[BLYP] Al₆AsPN₄ (Cm) (remark: doubtful: it includes the strain energy of another functional's geometry): excess enthalpy over a mechanical mixture of Cmc21 Al₃PN₂ and Cmc21 Al₃AsN₂ = 1.841 meV atom⁻¹